[r²SCAN+rVV10] SnGe3 (R-3, #148), (11-20)-oriented surface, thickness t = 10.3 Å: D(E) averaged from about 0.2 eV below to about 0.2 eV above EF = 0.310 states/eV per atom
[HSE06] tin(II) sulfide (SnS) (P4/nmm, #129), (001)-oriented surface, thickness t = 17.2 Å (remark: doubtful: it includes the strain energy of another functional's geometry): surface energy per unit area = -0.12 J m-2